EAM (force field) gives Pt2Ag (space group P-3m1) a volume of 15.3 Å³/atom.

vdW-DF2 predicts that AgPd$_5$V$_2$ (space group I4/mmm) (remark: not the ground state) has a volume of 16.6 Å³/atom.

SOGGA predicts that AlC$_2$MgW$_4$ (space group P$\bar{6}$m2) has a volume of 13.5 Å³/atom.

PBEsol predicts that NbPdRu (space group P6$_3$/mmc) has a volume of 15.1 Å³/atom.